DFT results

Formula & Case & Functional & Remark & Result \\
\hline
interstitial O near the interface of SiO$_2$ with Al$_{0.25}$Ga$_{0.75}$N of either polarity & 2.4 Å into the Al0.25Ga0.75N from interface 2, the N face, (000-1), of Al0.25Ga0.75N against SiO2, bonded to 2 Al + 2 Ga at charge +2, bonded to 2 Al + 1 Ga at charge -2 & r²SCAN & one site in one model; a metastable level in HSE06; the same calculation in HSE06 missed its lab check & ε(0/-1) − E$_{VBM}$, Al$_{0.25}$Ga$_{0.75}$N 2.19 eV \\
P-for-Si substitution at a Si dangling bond with three N back-bonds near the interface of Si$_3$N$_4$ on polar Al$_{0.25}$Ga$_{0.75}$N surfaces & 1.0 Å into the amorphous Si3N4 from interface 2, the N face, (000-1), of Al0.25Ga0.75N against Si3N4 & r²SCAN & one site in one model; the defect moves or rebonds away from this site; the same calculation in HSE06 missed its lab check & ε(+2/0) − E$_{VBM}$, Al$_{0.25}$Ga$_{0.75}$N 1.21 eV \\
O vacancy plus N close to the interface between Al$_2$O$_3$ and the (0001) face of Al$_{0.25}$Ga$_{0.75}$N & 0.8 Å into the amorphous Al2O3 from interface 1, the Ga face, (0001), of Al0.25Ga0.75N against Al2O3 & r²SCAN & one site in one model; the glass itself may hold the carrier; the same calculation in HSE06 missed its lab check & ε(+2/+1) − E$_{VBM}$, Al$_{0.25}$Ga$_{0.75}$N 0.04 eV; ε(+1/0) − E$_{VBM}$, Al$_{0.25}$Ga$_{0.75}$N 0.61 eV \\